Calculated properties

transition-state theory on rev-vdW-DF2//r²SCAN+rVV10 (no better than guessing on published processes) run on bare Si0.5Ge0.5(100), with buckled dimers (p(2×2)) versus amorphous SiO2 with 4.1 OH per nm², initial uptake of Si2H6 with no inhibitor, at 10 Pa precursor (remark: this method missed its lab check on sticking probabilities; first steps on ideal surfaces, not a film's selectivity; one patch of a glass that a learned potential made; the limits are for a further step that takes 1 s or no time; the slab has a lower form; this approach missed its lab check on selectivity) finished: lower bound on log₁₀ of the uptake rate on bare SiGe relative to that on SiO2 (T = 400 °C) = 6.5, lower bound on log₁₀ of the uptake rate on bare SiGe relative to that on SiO2 (T = 500 °C) = 4.8, lower bound on log₁₀ of the uptake rate on bare SiGe relative to that on SiO2 (T = 600 °C) = 3.9, upper bound on log10 of the uptake rate ratio of bare SiGe to SiO2 at 400 °C = 9.2, upper bound on log10 of the uptake rate ratio of bare SiGe to SiO2 at 500 °C = 8.0, upper bound on log10 of the uptake rate ratio of bare SiGe to SiO2 at 600 °C = 7.1